{"compound": "AuMg₅Pd₆", "space_group": "Immm", "method": "r²SCAN", "field gradient Vzz (Au) [×10²¹ V/m²]": -9.33, "field gradient's asymmetry (Au)": 0.21, "quadrupole coupling size (Au) [MHz]": 123, "highest NQR line (Au) [MHz]": 62.1}
{"compound": "Br₄CuHgTl", "space_group": "P2₁/m", "method": "r²SCAN+rVV10", "field gradient Vzz (Hg) [×10²¹ V/m²]": -32.1, "field gradient's asymmetry (Hg)": 0.24, "quadrupole coupling size (Hg) [MHz]": 300, "highest NQR line (Hg) [MHz]": 152}